* KCaBiI6 (P312, No. 149), (11-20) slab, 3.9 Å slab: HSE06 hybrid DFT surface energy 0.14 J/m2
* IrPd3Ni4Si8 (Cm, No. 8): AM05 density of states within about 0.4 eV of the Fermi level 0.301 states/eV per atom
* Sc2Al3Ge2, (100) film, about 10 Å thick (on the ordered crystal's own axes): r2SCAN meta-GGA density of states within about 0.2 eV of the Fermi level 0.532 states/eV per atom
* CaPtGe (P31m, No. 157), neutral Pt self-interstitial, periodic cell with 27 atoms: r2SCAN+SOC density of states within about 0.4 eV of the Fermi level 0.322 states/eV per atom
* LiAlSnSe4 (Imma, No. 74): r2SCAN meta-GGA volume 23.1 Å³/atom
* LaCu2 (I41/amd), (110) surface, 12.7 Å film: HSE06 hybrid DFT computed band gap 0.00 eV
* FeCo4 (I4/m, No. 87), (110) slab, 13.2 Å slab: r2SCAN meta-GGA work function 4.19 eV
* HfPt3S8 (C2/m), sheet, 2 layers: r2SCAN meta-GGA electron affinity 5.22 eV
* AmO2 (Fm-3m), neutral O vacancy, 24-atom cell: DFT (PBEsol) mean outward shift of the defect site's first shell of neighbours 0.068 Å, largest shift of a host atom 0.158 Å
* Ta2RuNiSi2 (R3m, No. 160), (11-20) slab, 10.2 Å slab: SCAN+rVV10 (remark: doubtful: it includes the strain energy of another functional's geometry) surface energy 2.83 J/m2
* Ti3Te (Pm-3n, No. 223), neutral Ti vacancy, Ti-rich case, periodic cell with 32 atoms: DFT (PBEsol) defect formation energy 1.30 eV
* ScPtPd2 (P4/mmm), neutral Pt-on-Pd antisite, 32-atom cell, from the pure elements: BEEF-vdW (remark: doubtful: it includes the strain energy of another functional's geometry) defect formation energy -0.23 eV